[PBEsol] 6H-Ba4Ta2O9 [P63/m]: computed widest gap near the Fermi level = 4.118 eV, computed gap between filled and empty levels = 4.118 eV
[HSE06] plutonium oxyfluoride (PuOF) [P4/nmm] (remark: doubtful): computed band gap = 1.9 eV
[r2SCAN] Pt3Pd2Zn4 [P-3m1], neutral Zn vacancy (next to 3 Pd, 4 Pt and 1 Zn), 36-atom cell, from the pure elements: formation energy = 1.8 eV
[r2SCAN] HfMoGa6 [P4/mmm], Ti incorporated on the Hf sublattice, 1-in-4 replacement: density of states within about 0.4 eV of the Fermi level = 0.370 states/eV per atom
[PBEsol] ε-dititanium nitride [P42/mnm], (1 1 0) slab, slab thickness = 3.5 Å: surface energy = 2.6 J/m²
[PBEsol] strontium orthostannate (Sr2SnO4) [Cmce], Mn incorporated on the Sn sublattice, 1-in-4 replacement: net spin moment of the cell = 3 μB, largest spin moment on one atom = 2.511 μB
[r2SCAN+rVV10] TaFe2Ni9 [P4/mmm], neutral vacant Ni site (site 2 of 4), pure-element reservoirs, 48-atom supercell: formation energy = 1.8 eV
[PBEsol] Zr2IrP [P21/m], (0 0 1) slab, slab thickness = 14.1 Å: work function = 2.5 eV